- low-density a-InGaZnO4 model with ρ = 4.75 g·cm⁻³, O atom (bonded to 1 In, 1 Ga and 1 Zn; 3.99 Å from the defect) at an O vacancy (charge +2; the missing O was bonded to 1 In and 2 Ga; nearest metals In at 2.5 Å, Ga at 2.6 Å, Ga at 2.8 Å, Zn at 3.3 Å and Zn at 3.3 Å): DFT (r2SCAN) (remark: such values missed their lab check; a learned potential made the glass) nuclear quadrupole coupling constant C_Q of ¹⁷O 5.13 MHz, EFG asymmetry parameter η 0.47